Simulation summary

MgHgSn2As4 in I-4 / hybrid DFT (HSE06) / computed minimum direct band gap 0.46 eV
La2Rh2Au in Cmmm / DFT (r2SCAN) / net spin moment 0.00 μ_B/atom
LiNbO3-type manganese metatitanate / r²SCAN+U / bulk modulus 172 GPa [observed: bulk modulus = 158 GPa (LiNbO3 type, MnTiO3 II)]
ErInO3 in P63cm / AMSET (on r²SCAN's bands) / μn in the cell 108.6 cm² V⁻¹ s⁻¹ / hole drift mobility in the PV cell 7.4 cm² V⁻¹ s⁻¹
Ca8Y in I4/mmm, (001) surface / DFT (r2SCAN) / surface energy 0.53 J/m^2
Bi2FeO6 in C2/c / DFT (r2SCAN) / shear modulus of elasticity 30 GPa / Young's modulus 79 GPa
Ba3MgTaNbO9 in P3m1 / hybrid DFT (HSE06) / computed minimum direct band gap 4.73 eV / computed Eg (with SOC) 4.49 eV
Na6Zn(SO4)4·2H2O in P-1 / r²SCAN+rVV10 / enthalpy of formation -1.78 eV/atom
SiPN3 in Cc / r²SCAN+rVV10 / shear modulus of elasticity 116 GPa / Young's modulus 274 GPa
Y3C2 in P-3m1 / the RPA on formation and cohesion (on r²SCAN's orbitals) / formation energy from exact exchange plus RPA correlation (EXX+RPA) -0.45 eV/atom / cohesive energy E_coh from ACFDT-RPA 5.85 eV/atom
NbAu8 in I4/mmm, (310) surface / DFT (r2SCAN) (remark: perhaps lowered by a distortion) / surface energy 0.92 J/m^2
Ta3W13 in Amm2 / DFT (r2SCAN) / average volume per atom 16.2 Å3/atom
L12 Mn3Ge(111) / DFT (r2SCAN) / surface energy 1.33 J/m^2
LiSrRhF6 in P312 / DFT (r2SCAN) / volumetric mass density 4.16 g/cm^3 / energy relative to competing phases 2 meV/atom / cohesive energy of the solid 4.51 eV/atom
Fe4AlGe in C2/m, (010) surface / DFT (r2SCAN) / surface energy 1.90 J/m^2
Mg6GeO8 in Fm-3m / DD-r²SCANH with spin-orbit coupling / computed band gap Eg 8.19 eV